Simulation summary

silicon carbodiimide nitride in Aea2, interstitial Cu (Cu$_{\mathrm{i}}$) / DFT-HSE06 / shortest Cu–N separation, defect charge +2: 2.02 Å / shortest Cu–N separation, defect charge +1: 2.09 Å / shortest Cu–C separation, defect charge -1: 1.81 Å / shortest Cu–C separation, defect charge -2: 1.91 Å / shortest Cu–C separation, defect charge -3: 1.88 Å